Ca2ZnSi3 (space group Fmmm) by r2SCAN => ΔH_f -0.50 eV per atom
L12 TiRh3 by r2SCAN => ΔH_f -0.67 eV per atom
Cu2CoO3 (space group Pmmn) by r2SCAN => ΔH_f -0.84 eV per atom
Ti2Mn (space group I4/mmm) by r2SCAN => ΔH_f -0.06 eV per atom
Sc6Se5 (space group P-3m1) by r2SCAN => ΔH_f -1.65 eV per atom
Al4GeO7 (space group Pmn2_1) by r2SCAN => ΔH_f -2.83 eV per atom
BaSb2O(BO3)2 (space group Cmcm) by r2SCAN => ΔH_f -2.24 eV per atom
α-sodium disilicate by HSE06 => ΔH_f -2.61 eV per atom [lab value: formation enthalpy = -589.22 kcal/mol (α, 298 K, form stable above 951 K)]
Ti4InAlN2 (space group P-3m1) by r²SCAN+rVV10 => ΔH_f -1.29 eV per atom
Hf2Fe7 (space group C2/m) by r²SCAN+rVV10 => ΔH_f -0.15 eV per atom
Mg3GaN (space group Pm-3m) by r2SCAN => ΔH_f -0.46 eV per atom
anticotunnite lithium oxide by r2SCAN => ΔH_f -1.89 eV per atom [lab value: Li2O (fluorite type, Fm-3m): formation enthalpy = -142.4 kcal/mol, or -2.058 eV/atom (298 K)]
Li2Ti4O9 (space group P-3c1) by r2SCAN => ΔH_f -3.14 eV per atom
LaN2 (space group C2/c) by HSE06 => ΔH_f -0.81 eV per atom
NaInTi(PO4)2(SO4) (space group Cc) by r2SCAN => ΔH_f -2.30 eV per atom
Sc4Cu3Zn (space group P4/mmm) by r2SCAN => ΔH_f -0.31 eV per atom